First-principles data

GeTiO3 [Pm-3m] was studied in DFT (PBE) (remark: doubtful), where its hole eff. mass (directional harmonic avg.) equals 1.507 m0.
4H-SiC [P63mc] (+1.6% biaxial strain in the (11-20) plane) was studied in GFN1-xTB (tight binding), where its hole eff. mass (directional harmonic avg.) equals 0.991 m0, its strain energy equals 8.023 meV atom⁻¹ and its avg. in-plane stress (+ = tension) equals 7.000 GPa. Experiment gives unstrained SiC (4H, P63mc) a hole mass of 1 m_e (300 K).
Within optB88-vdW, SnZn2SiO6 [R3] (under biaxial strain of +3% in the (0001) plane) is found to have a hole eff. mass (directional harmonic avg.) of 3.396 m0.
hafnium tin sulfide (HfSnS4) [P3m1] (+2% biaxial strain parallel to (0001), zero out-of-plane strain) was studied in DFT (PBE), where its hole eff. mass (directional harmonic avg.) equals 0.846 m0.
Within GFN1-xTB (tight binding), SnSi5Ge6 [C2] (under biaxial strain of -1% in the (010) plane) is found to have a hole eff. mass (directional harmonic avg.) of 0.176 m0, a strain energy of 1.644 meV atom⁻¹ and an avg. in-plane stress (+ = tension) of -1.117 GPa.
ZnCdSiGeO6 [R3] was studied in DFT (PBEsol) (remark: doubtful), where its hole eff. mass (directional harmonic avg.) equals 2.337 m0.
Within DFT (PBE), zinc zirconium titanium oxide (Zn2ZrTiO6) [C2/m] (under biaxial strain of -1% in the (001) plane) is found to have a hole eff. mass (directional harmonic avg.) of 0.910 m0, a strain energy of 1.759 meV atom⁻¹ and an avg. in-plane stress (+ = tension) of -2.213 GPa.
Within rev-vdW-DF2, BaSrHf2O6 [P4/mmm] (-2.4% uniaxial strain along [001]) (remark: doubtful) is found to have a hole eff. mass (directional harmonic avg.) of 1.150 m0.
SiO2 [Cc] (under uniaxial strain of -1.5% in the [100] direction) was studied in PBE+D3 (remark: doubtful), where its hole eff. mass (directional harmonic avg.) equals 3.040 m0.
tungsten molybdenum oxide (W3MoO12) [Pmm2] (under biaxial strain of +2.25% in the (001) plane) was studied in DFT (PBE) (remark: doubtful), where its hole eff. mass (directional harmonic avg.) equals 1.770 m0 and its strain energy equals 18.23 meV atom⁻¹.
Zn5S4Se [R3m] (pressurized to 12 GPa) was studied in DFT (PBEsol), where its hole eff. mass (directional harmonic avg.) equals 0.396 m0.
CdLi2SiSe4 [I-4] was studied in PBE+D4 (remark: doubtful), where its hole eff. mass (directional harmonic avg.) equals 1.149 m0.
Within DFT-LDA, scandium indium aluminum nitride (Sc2InAl2N5) [R-3m] is found to have a hole eff. mass (directional harmonic avg.) of 0.623 m0.
Within DFT (PBE), TiSi2O6 [C222] (pressurized to 4 GPa) (remark: doubtful) is found to have a hole eff. mass (directional harmonic avg.) of 2.059 m0.
Within DFT-LDA, hexagonal InGaO3 [P63/mmc] is found to have a hole eff. mass (directional harmonic avg.) of 1.568 m0.
Hf3ZrO8 [Pmm2] was studied in GLLB-SC (remark: doubtful), where its hole eff. mass (directional harmonic avg.) equals 1.188 m0.
Within DFT (PBE), cesium iron sulfide (CsFeS2) [Immm] (under uniaxial strain of +0.5% in the [010] direction) (remark: doubtful: it relaxed to a cell whose proportions differ from the given one's by over 8%) is found to have a hole eff. mass (directional harmonic avg.) of 1.858 m0, a maximum local spin moment of 2.689 Bohr magnetons, a strain energy of 0.070 meV atom⁻¹ and an applied uniaxial stress (σ > 0 for tension) of 0.150 GPa.
cadmium zinc selenide (Cd3ZnSe4) [P2_1] (under uniaxial strain of +1.5% in the [001] direction) was studied in DFT (PBE), where its hole eff. mass (directional harmonic avg.) equals 0.214 m0, its strain energy equals 0.819 meV atom⁻¹ and its applied uniaxial stress (σ > 0 for tension) equals 0.633 GPa.
Within DFT (PBEsol), tantalum vanadium oxide (TaVO5) [P2/m] is found to have a hole eff. mass (directional harmonic avg.) of 2.011 m0.
GeSi2 [Imma] (pressurized to 1.5 GPa) was studied in GFN1-xTB (tight binding) (remark: doubtful: the gap is so narrow that the bands may be inverted), where its hole eff. mass (directional harmonic avg.) equals 0.214 m0.
monoclinic HfO2 [P21/c] (-1% biaxial strain in the (010) plane) was studied in DFT (PBE) (remark: doubtful), where its hole eff. mass (directional harmonic avg.) equals 3.036 m0.
Within DFT (PBE), ZrSiC2 [R3m] (+1.6% uniaxial strain along [0001], other dimensions held) is found to have a hole eff. mass (directional harmonic avg.) of 0.775 m0, a strain energy of 3.687 meV atom⁻¹ and an applied uniaxial stress (σ > 0 for tension) of 5.433 GPa.
C [Ia-3] (under biaxial strain of -1.2% in the (110) plane) was studied in DFT (PBEsol), where its hole eff. mass (directional harmonic avg.) equals 0.488 m0, its strain energy equals 6.094 meV atom⁻¹ and its avg. in-plane stress (+ = tension) equals -14.77 GPa. Measurements on C (diamond, Fd-3m) find a hole mass of 1.1 m_e (single crystal, 1e+16 carriers per cm³, 300 K, type IIb, p-type, optical).
hafnium zirconium oxide (HfZr2O6) [Immm] (pressurized to 1.5 GPa) was studied in DFT (PBEsol) (remark: doubtful), where its hole eff. mass (directional harmonic avg.) equals 0.702 m0.